dissociation of adsorbed SiC into C* and Si* on Mo(321)
functional: RPBE//rev-vdW-DF2
remark: not checked against measurements
reaction energy (each species adsorbed separately): 0.04 eV

O-precovered Ru(0001) (0.25 ML, hcp hollows, 2×2 overlayer), reaction MoO2Cl2 → MoO2Cl* + Cl* (dissociative adsorption), in-plane supercell area 1.01 nm²
functional: r2SCAN+rVV10
remark: not checked against measurements
reaction energy (from the separated reactants to the product): -2.50 eV
reaction energy (from the separated reactants to the product, at the best site found): -2.71 eV